Calculated properties

hydroxylated α-Al2O3 (0001) facet with bridge-bonded OH at a surface concentration of 15.3/nm², Al atom (in a molecule with no bond to the surface; bonded to 3 C) of intact adsorbed Al2Me6, coverage 0.73 per nm² by r2SCAN ΔSCF on r2SCAN+rVV10 geometries (remark: its lab check passed, but had no case like this; partly dissociated, with a bond stretched by over 18%; its calibration, in a metal, may not carry over) => Al 2p3/2 BE (vs. E_vac of the adsorbate-free surface, one-point calibration to experiment) 76.84 eV
amorphous oxide of Ga and Zn in the atomic ratio 1:1, O atom (bonded to 2 Ga and 1 Zn; 3.62 Å from the defect) at interstitial H (charge -1; as H on metal; nearest metals Zn at 1.6 Å, Zn at 1.8 Å, Ga at 3.1 Å, Ga at 3.2 Å and Zn at 3.3 Å) by r²SCAN (remark: such values missed their lab check; a learned potential made the glass; usually not the lowest form at this charge) => C_Q(¹⁷O) 5.14 MHz, asymmetry parameter of the nuclear quadrupole interaction 0.33
the gas-phase protolysis TaI5 + CH3SH → Ta(CH3S)I4 + HI by PW6B95-D3(BJ)//ωB97X-D3(BJ) (remark: the same calculation in ωB97M-V missed its lab check on activation energies; the saddle lies below the separated products) => enthalpy of activation at 298 K (singlet pathway, from separated reactants) 7.8 kJ/mol
Al3Zr (space group No. 139), Zr vacancy complexed with an interstitial H atom (V_Zr–H_i), D023 structure by LAK + defect scattering theory (remark: not checked against measurements) => orientationally averaged specific residual resistivity (dilute limit) 38.3 μΩ cm per at.%
ZrB2 (space group P6/mmm), Cr migration by the vacancy mechanism, on Zr's site, paired with a vacancy of Zr by PBEsol on r2SCAN geometries => m_Cr at the TS 0.66 μB
AlN (space group No. 186), Al-site C at an a-type TED, Burgers vector 1/3⟨11-20⟩, line along [0001], glide plane (1-100), core structure: 4 ring, one defect per 10.0 Å of line by HSE06 on r2SCAN geometries (remark: the same calculation in r2SCAN missed its lab check in Si; the clean core has a lower form, which was corrected for; the core shifts or is rebuilt, so it depends on the defects' spacing) => binding energy to the dislocation (positive = attractive) at a Fermi level 0.5 eV above the VBM 5.22 eV, binding energy to the dislocation (positive = attractive) at a Fermi level 3.72 eV above the VBM 5.40 eV
Bi3SbTe6 (space group R-3m), interstitial Zn, an ordered alloy by DD-RSH-CAM (remark: a lower state may be missing; spin-orbit coupling matters here, and is left out; this method missed its lab check) => E(2+/0) - E_VBM 0.40 eV, E_CBM - E(2+/0) 0.16 eV
HfO2:Mg (Pca2₁, 3.12% cation-site substitution, 1.56% of O sites vacant for charge balance), clamped to the polar phase's (001) plane at +2% biaxial strain, in its own lowest orientation, one quasi-random Hf31MgO63 cell by r2SCAN+rVV10 (remark: not checked against measurements) => shortest lattice parameter of the pseudocubic cell 4.961 Å, intermediate pseudocubic lattice constant 5.116 Å, length of the longest pseudocubic cell edge 5.327 Å
α-quartz SiO2 (space group No. 154), substitutional S on the O site complexed with substitutional Mg on the Si site (S_O–Mg_Si), charge +1, spin 1/2, about C1 symmetry, nucleus: S with 1 O at 1.59 Å and 1 Si at 2.32 Å, part of the defect and with the most spin by r2SCAN on HSE06 geometries (remark: this charge is never the stable one; the isotropic part lacks core polarization) => isotropic ³³S hyperfine constant 86.8 MHz, anisotropic ³³S hyperfine parameter b (A∥ = a + 2b) 73.7 MHz
near-interfacial O vacancy in the Al2O3/InP(001) heterostructure (In-terminated substrate), 0.1 Å into the amorphous Al2O3 from interface 1, the upper cation-terminated (001) face of InP against Al2O3, total charge 0, reaction: the O vacancy + H2 → 2 H on its cations by r²SCAN (remark: one path at one site in one model; the products have a lower arrangement; not checked against measurements) => Ea,rev 1.03 eV, reaction energy ΔEr (EFS − EIS) -0.12 eV
amorphous phase of In-Ga-Zn-O with 2:3:1 cation stoichiometry, Zn atom (bonded to 4 O at 1.88 to 2.11 Å), defect-free, quenched sample 7 by r2SCAN with semicore states (remark: such values missed their lab check; a learned potential made the glass) => C_Q (e²qQ/h) of ⁶⁷Zn 25.2 MHz
O_i near the a-HfO2/a-InGaZnO4 interface, 4.5 Å into the amorphous InGaZnO4 from interface 2, bonded to 2 O at charge +2, bonded to 1 In + 2 Zn at charge -2 by HSE06 (remark: one site in one model) => net spin polarization N↑ − N↓ in charge state +2 0.00 μB, minimum bond length at the O atom (O–O bond), charge state +2 1.401 Å, atomic charge of O in the intrinsic atomic orbital basis, charge state +2 -0.01 e
amorphous oxide of In and Ga in the atomic ratio 2:1, In atom (neighbours O at 2.12, 2.13, 2.20, 2.29, 2.31 and 2.46 Å; nearest metal Ga at 3.15 Å; 2.14 Å from the defect) at an O vacancy (charge +1; the missing O was bonded to 2 In and 1 Ga; nearest metals Ga at 1.8 Å, In at 2.1 Å, In at 2.3 Å, In at 3.2 Å and Ga at 3.3 Å) by HSE06 on r2SCAN geometries (remark: a learned potential made the glass; the structure isn't a minimum in HSE06; it may ionize in a larger cell; this form is never the stable one in HSE06) => spin-up minus spin-down s-electron count in the atomic PAW sphere 0.027 electrons, on-site p spin magnetisation within the PAW radius 0.017 electrons, on-site d spin population (PAW sphere) 0.004 electrons
aqueous reaction in which a water molecule, assisted by NH3, cleaves the Si-H bond of Si(OH)3-H, 3 further explicit waters, etchant at 1 mol/L, associative path by r2SCAN-D4/SMD//B3LYP-D4 (remark: this method missed its lab check) => ΔG of the product complex vs. separated reactants (25 °C) -73.9 kJ/mol
the reaction W(CH3)Cl5* → WCl5* + CH3* on W(110) by RPBE//rev-vdW-DF2 (remark: this method puts whole depositions too far uphill) => ΔEr (each adsorbed species calculated separately) -3.04 eV
hydroxylated (-111) face of monoclinic-phase HfO2 with singly coordinated OH at 2.3 nm⁻² and bridging OH at 2.3 nm⁻², band of the bend of OH bonded to two Hf (the 4th highest in wavenumber of 4 such; one mode per cell) at the reacting site after the step O-H* + Si(nPr)Cl3 → O-Si(nPr)Cl2* + HCl, 1.3 nm² cell by PBEsol (remark: not checked against measurements; the product may have lower forms; rough, from few k-points) => absolute IR intensity A per cell (E ∥ surface, both directions summed) 240 km/mol
4H-SiC (space group No. 186), substitutional Ru on the Si site (Ru_Si), on the hexagonal site of Si, net spin 0 μB at charge 0 and 1 μB at charge -1 by r²SCAN (remark: such values missed their lab check) => E(q = 0, Req of q = -1) − E(q = 0, Req of q = 0) 0.26 eV, Huang–Rhys factor in charge state 0, starting from the geometry of charge state -1 3.2, effective vibrational energy ħΩ of the charge 0 state along the 0/-1 configuration coordinate 71 meV, E(q = -1, Req of q = 0) − E(q = -1, Req of q = -1) 0.25 eV, Huang–Rhys factor in charge state -1, starting from the geometry of charge state 0 3.1, effective vibrational energy ħΩ of the charge -1 state along the 0/-1 configuration coordinate 69 meV
MgAl2O4 spinel, substitutional Ce on the Mg site (Ce_Mg) by G₀W₀@r2SCAN + r2SCAN relaxation energies (remark: less sure for a partly filled d or f shell; the host's gap may be too narrow; a doubtful quasiparticle; not converged with the cell's size; not checked against measurements) => E(2+/+) - E_VBM 3.03 eV
amorphous phase of In-Ga-Zn-O with 3:2:1 cation stoichiometry, In atom (with a share of the trapped electrons; neighbours O at 2.11, 2.17, 2.20 and 2.31 Å; nearest metal Ga at 2.64 Å; 1.86 Å from the defect) at an O vacancy with one H 2.9 Å away (charge -1; as H on metal; the missing O was bonded to 1 In, 1 Ga and 2 Zn; the metals nearest to the vacant site are Ga at 1.7 Å, In at 1.9 Å, Zn at 2.2 Å, Zn at 2.3 Å and In at 3.6 Å) by LAK on r2SCAN geometries (remark: such values missed their lab check, which had only other elements; a learned potential made the glass; it may ionize in a larger cell; metals trap two of the electrons, and in HSE06 such forms are almost never as stable as charge +1) => nuclear quadrupole interaction constant C_Q(¹¹⁵In) -219 MHz, asymmetry parameter of the nuclear quadrupole interaction 0.68
SiF3–NHSi(CH3)3 + H3O⁺(aq) (Si–N acid hydrolysis, SiCN cluster model), 3 further explicit waters, etchant at 1 mol/L, associative path by PBE0-D3(BJ)/SMD//B3LYP-D4 (remark: this method missed its lab check; probably too high, as the hydronium must stay beside the bond) => relative Gibbs energy of the pre-reactive complex (25 °C, separated reactants as zero) 30.1 kJ/mol, ΔG of the first intermediate (adduct) vs. separated reactants at 25 °C 52.0 kJ/mol, G(INT2, adduct) − G(separated reactants) at 25 °C 6.4 kJ/mol, ΔG(TS3, H transfer) vs. separated reactants at 25 °C 10.7 kJ/mol, relative Gibbs energy of intermediate 3 (adduct, 25 °C, separated reactants = 0) -5.1 kJ/mol, G_TS4 − ΣG(isolated reactants) at 25 °C (cleavage of the Si–N bond and transfer of H) 37.9 kJ/mol
clean (110) surface of molybdenum, band of the antisymmetric Mo-N stretch of N bonded to two C and two Mo (mixed with the skeletal bend at N bonded to two C and two Mo; one mode per cell) at the reacting site before the step NMe2* → MeN=CH2* + H* (earlier: NMe2 is adsorbed alone), 1.1 nm² cell by r2SCAN+rVV10 => average bond length for the stretching mode 2.202 Å, longitudinal Cartesian force constant between the bonded atoms 5.6 eV/Å², share of the assigned vibration in the band 41 %
2H-phase MoSe2 (P63/mmc) with 2.08% Sb-for-Se substitution (dopant concentration 6.7×10²⁰ cm⁻³), bulk layered crystal, periodic array of neutral dopants, at the undoped r2SCAN+rVV10 lattice, no spin-orbit coupling by r2SCAN on r2SCAN+rVV10 geometries (remark: not checked against measurements; the sampled k-points may miss some valleys) => εv − εF 0.228 eV, E_CBM − EF 1.181 eV
protolytic cleavage of a ligand from MoI4 by HN(CH3)2 yielding Mo(N(CH3)2)I3 and HI in the gas phase by r2SCAN-D4//ωB97X-D3(BJ) (remark: the same calculation in ωB97M-V missed its lab check on transition metals' reaction enthalpies) => molar reaction enthalpy ΔrH at T = 298 K 21.3 kJ/mol
amorphous oxide of In and Ga in the atomic ratio 1:5, O atom (neighbours Ga at 1.87 Å (which has 5 O), Ga at 1.88 Å (4 O), Ga at 1.96 Å (4 O); 2.87 Å from the defect) at an O vacancy (charge +2; the missing O was bonded to 2 In and 2 Ga; nearest metals Ga at 2.0 Å, In at 2.4 Å, In at 3.0 Å, Ga at 3.1 Å and In at 3.3 Å), 1 eV broadening, energy scale calibrated to ZnO's measured peak by LAK with a full core hole on r2SCAN geometries (remark: not checked against measurements; a learned potential made the glass; includes a lasting rearrangement of the glass) => O K-edge XAS peak cross-section (1st of 4 peaks) 0.85 Mb, O K-edge XAS peak cross-section (peak 2 of 4) 0.88 Mb, σ_abs at the 3rd of 4 O K-edge peaks 1.00 Mb, absolute height of the 4th of 4 oxygen K-edge XAS peaks 0.58 Mb
TS1 for Si-O hydrolysis of Si(OH)2F-OSiH3 (SiO2 cluster model) in water, 4 further explicit waters, in pure water, associative path; at this point: Si-O forms by B3LYP-D4/C-PCM => distance between the central Si and the leaving O 1.637 Å, magnitude of the imaginary wavenumber 85 cm^-1, silicon–oxygen separation along the forming bond 2.187 Å, attack angle relative to the bond to the leaving group 82 deg
Ni3Al (space group No. 221), randomly distributed Ni_Al substitutional defects, 5.8 per 100 lattice sites, or 23% of the Al sites, begun with parallel moments by PBEsol => D_calc 8.13 g/cc, volume change relative to the perfect crystal with the same number of lattice sites (uncertainty at least 0.5 percentage points) -1.1 %
reaction Mo(N(CH3)2)4* → Mo(N(CH3)2)3* + N(CH3)2* on Si-terminated tetragonal MoSi2(112) precovered with 4.8 I per nm², 1.65 nm² cell by harmonic transition-state theory on r2SCAN+rVV10//rev-vdW-DF2 (remark: the same calculation in rev-vdW-DF2 missed its lab check on clean surfaces' barriers; includes a transfer of charge that depends on the cell, and is probably overstated; the surface itself rearranges; the layer rearranges into a higher form than its reference, and a lower one may exist; only an estimate, as no saddle converged; may be too fast, as any rise to the separated fragments isn't counted) => 200 °C forward rate constant, log10(k/s⁻¹) -4.9, 300 °C forward rate constant, log10(k/s⁻¹) -2.2, 400 °C forward rate constant, log10(k/s⁻¹) -0.4
rearranged form of bare monoclinic ZrO2(001), after replacing 2.8 O per nm² by S, 1.07 nm² cell by r2SCAN+rVV10 => highest occupied energy level in the top half of the slab with respect to vacuum -7.18 eV, E_CBM − E_vac for the slab's top half -4.17 eV
bimolecular gas-phase insertion step GeH2 + TiF4 → Ti(GeH2F)F3 by ωB97X-D3(BJ) (remark: the bond is only partly broken in the product) => Hirshfeld charge on Ti in the product 0.62 e, Hirshfeld charge on Ge in the product 0.30 e
Pd on Ti's site in amorphous Ti42Si8N50, mean over sites by r²SCAN (remark: not checked against measurements; a learned potential made the glass; sites were chosen for an easy hop of the host's atom) => barrier to jump into a neighbouring Ti vacancy 0.49 eV
bixbyite In2O3 (space group Ia-3), Mg on In's site next to a vacancy of In, on the In site with 6 O neighbours at a mean 2.18 Å and the In site with 6 O neighbours at a mean 2.19 Å, net spin 2 μB at charge 0 and 1 μB at charge -1 by DD-r2SCAN (remark: such values missed their lab check) => vertical photoionization energy for electron emission from charge state -1 2.89 eV
Si–H bond-breaking reaction of the model silicon cluster Si(SiH3)F2-H with NH2O⁻ in water, 3 further explicit waters, etchant at 1 mol/L, associative path by ωB97M-V/SMD//B3LYP-D4 (remark: this method missed its lab check; the change with temperature is unreliable) => ΔG‡ at 80 °C (maximum rise in G from the reactants or any prior on- or off-path minimum) 61.1 kJ/mol, lg(k/s⁻¹) per bond from Eyring theory at 80 °C and c(etchant) = 1 mol/L 3.8